Simulation summary

optB86b-vdW gives W2Pt4Ni3 (space group C2/m, #12) (ε_[100] = -2.4%, uniaxial) an average DOS within approximately ±0.2 eV of the Fermi level of 0.472 states/eV per atom.
BEEF-vdW predicts that NbNiSi (space group Imma, #74) has an average DOS within approximately ±0.2 eV of the Fermi level of 0.704 states/eV per atom and a total energy with respect to the Pnma structure of 74.98 meV atom⁻¹.
DFT (LDA) gives Cd4ZnSe5 (space group R-3m, #166) an average DOS within approximately ±0.2 eV of the Fermi level of 0.320 states/eV per atom.
GAM gives RuCo2NiGe2 (space group P3m1, #156) an average DOS within approximately ±0.2 eV of the Fermi level of 0.906 states/eV per atom, a degree of spin polarisation around E_F of -36.61 % and a highest spin moment of any atom of 0.946 μ_B.
r²SCAN-L predicts that CaScCu2Ge2 (space group P-3m1, #164) has an average DOS within approximately ±0.2 eV of the Fermi level of 0.422 states/eV per atom.
r²SCAN+rVV10 predicts that CoGa2S4 (space group P-3m1, #164) has an average DOS within approximately ±0.2 eV of the Fermi level of 0.243 states/eV per atom, a degree of spin polarisation around E_F of 99.99 %, a modulus of rigidity (Hill average) of 18.73 GPa, a Young's modulus E in the Hill approximation of 49.55 GPa, a C11 of 120.7 GPa and a C12 of 55.59 GPa.
DFT (LDA) gives MnFeCo2Ni4 (space group Pmm2, #25) an average DOS within approximately ±0.2 eV of the Fermi level of 1.098 states/eV per atom, a degree of spin polarisation around E_F of -10.53 % and a highest spin moment of any atom of 3.044 μ_B.
HSE12 predicts that LaRu2Zn2C (space group P4/mmm, #123) has an average DOS within approximately ±0.2 eV of the Fermi level of 0.338 states/eV per atom, a modulus of rigidity (Hill average) of 96.79 GPa, a Young's modulus E in the Hill approximation of 240.9 GPa, a C11 of 355.5 GPa, a C12 of 106.7 GPa and a C13 of 74.01 GPa.
LAK predicts that Y3NiZn2Al3 (space group P-62m, #189) (ε_[0001] = +2%, uniaxial) has an average DOS within approximately ±0.2 eV of the Fermi level of 0.615 states/eV per atom.
HSE12s gives ω-Ti (ε_[0001] = +0.5%, uniaxial) (remark: doubtful: the average over energy may be far from the value at the Fermi level itself, and can even change the other way) an average DOS within approximately ±0.2 eV of the Fermi level of 0.497 states/eV per atom.
SOGGA predicts that Zr2PdSi2 (space group Immm, #71) has an average DOS within approximately ±0.2 eV of the Fermi level of 0.610 states/eV per atom and a total energy with respect to the C2/m structure of 5.81 meV atom⁻¹.
DFT-PBEsol predicts that Ca4Zn2N2BiSb (space group P4/mmm, #123) (sheared by +4.5% between the [001] and [110] axes) has an average DOS within approximately ±0.2 eV of the Fermi level of 0.100 states/eV per atom, an E_strain of 7.507 meV atom⁻¹ and a tangential stress of 2.687 GPa.
MGGAC gives hexagonal HfB2 an average DOS within approximately ±0.2 eV of the Fermi level of 0.090 states/eV per atom.
PBEsol+SOC gives Sc2AlCo3 (space group R-3m, #166) an average DOS within approximately ±0.2 eV of the Fermi level of 1.180 states/eV per atom.
DFT-HSE06 gives B20 PtAl (space group P213) (+0.5% uniaxial strain along [110]) an average DOS within approximately ±0.2 eV of the Fermi level of 0.155 states/eV per atom, an E_strain of 0.241 meV atom⁻¹ and a σ (uniaxial, tension positive) of 1.101 GPa.
DFT-PBEsol predicts that cubic TaC (ε_[110] = +0.8%, uniaxial) has an average DOS within approximately ±0.2 eV of the Fermi level of 0.306 states/eV per atom, an average band velocity magnitude at E_F of 9.723 10⁵ m/s, an E_strain of 1.117 meV atom⁻¹ and a σ (uniaxial, tension positive) of 4.223 GPa.
DFT (LDA) gives HfTa5Si4 (space group P4/m, #83) an average DOS within approximately ±0.2 eV of the Fermi level of 0.510 states/eV per atom.
DFT-PBEsol gives LaCu4In (space group Cmmm, #65) an average DOS within approximately ±0.2 eV of the Fermi level of 0.531 states/eV per atom.
DFT-PBEsol predicts that BaAuCu2 (space group R-3m) has an average DOS within approximately ±0.2 eV of the Fermi level of 0.527 states/eV per atom, an average band velocity magnitude at E_F of 4.857 10⁵ m/s, a modulus of rigidity (Hill average) of 17.20 GPa, a Young's modulus E in the Hill approximation of 47.16 GPa, a C11 of 127.5 GPa and a C12 of 78.92 GPa.
DFT-HSE06 predicts that Pd6In (space group R-3, #148) has an average DOS within approximately ±0.2 eV of the Fermi level of 0.597 states/eV per atom.
AM05 predicts that Ba3Ga2Ge2 (space group Immm, #71) has an average DOS within approximately ±0.2 eV of the Fermi level of 0.415 states/eV per atom.
WC predicts that Fe3Pt2Ni3 (space group P-4m2) has an average DOS within approximately ±0.2 eV of the Fermi level of 0.966 states/eV per atom, a degree of spin polarisation around E_F of -58.91 % and a highest spin moment of any atom of 2.823 μ_B.
DFT-PBEsol gives Mo2SnGe (space group R3m) an average DOS within approximately ±0.2 eV of the Fermi level of 0.801 states/eV per atom and an average band velocity magnitude at E_F of 3.695 10⁵ m/s.
rSCAN gives HgGeSe (space group P3m1) an average DOS within approximately ±0.2 eV of the Fermi level of 0.141 states/eV per atom.